Computed values

clean (010)-oriented β-Ga2O3 slab, reaction Ga(acnac)3* + 3 H* (on O) → Ga vacancy holding 3 H + Ga(acnac)3(g) (acnac = 4-iminopent-2-en-2-olate) at a top Ga atom (originally bonded to 3 O), surface area of 1.37 nm² per cell; HSE06-D3(BJ)//r2SCAN+rVV10 (remark: not checked against measurements; a state may be metastable; crowded by its periodic images; the surface is metastable, as it has a lower form); etch product desorption energy 3.53 eV
α-AlF3(01-12) at its fivefold site, reaction Al(CH3)3* → Al vacancy + Al(CH3)3(g) at a top Al atom (originally bonded to 5 F), 1.92 nm² cell; HSE06-D3(BJ)//r2SCAN+rVV10 (remark: not checked against measurements; a state may be metastable; includes a rearrangement of the surface); etch product desorption energy 2.23 eV
CoCl2(10-14), reaction CoI* + Cl* → Co vacancy + CoClI(g) at a top Co atom (originally bonded to 5 Cl), 1.49 nm² cell; rev-vdW-DF2//r2SCAN+rVV10 (remark: not checked against measurements); etch product desorption energy 2.14 eV
bare a-Al2O3, reaction Al(acnac)3* + 3 H* (on O) → Al vacancy holding 3 H + Al(acnac)3(g) (acnac = 4-iminopent-2-en-2-olate) at a top Al atom (originally bonded to 3 O), surface area of 1.11 nm² per cell; RPBE//r2SCAN+rVV10 (remark: not checked against measurements; a state may be metastable; crowded by its periodic images; one patch of a glass that a learned potential made); etch product desorption energy -0.61 eV